formula & system & theory & remark & ⟨M–O⟩ bond length of 2-coordinated O at the positive polar (P⁺) termination [angstrom] & average Bader charge on O atoms bonded to 2 cations at the positively polarized surface [e] & ⟨M–O⟩ bond length of 3-coordinated O at the positive polar (P⁺) termination [angstrom] & average Bader charge on O atoms bonded to 3 cations at the positively polarized surface [e] \\
\hline
a free-standing (011) film of 4 cation layers cut from polar orthorhombic (Pca21) Hf0.5Zr0.5O2 & polar axis c, Hf and Zr in alternate planes, bare & r²SCAN+rVV10 & not checked against measurements; it may have no barrier to the lower form; only metastable & 2.00 & -1.26 & 2.14 & -1.33 \\